Computed values

compound & symmetry & system & theory & result & measured \\
\hline
Fe$_{4}$Ni & #12 & - & PBE & magnetic moment 2.18 μB per atom & Fe0.8Ni0.2 (alloy): saturation moment per atom = 2.22 μB \\
rutile SnO2 & P42/mnm & neutral O vacancy, under +2% of biaxial strain in the (001) plane, 24-atom cell & LDA & calculated widest gap near the Fermi level 0.942 eV; calculated gap between filled and empty levels 0.942 eV & undoped SnO2 (tetragonal, P42/mnm): band gap = 3.6 eV \\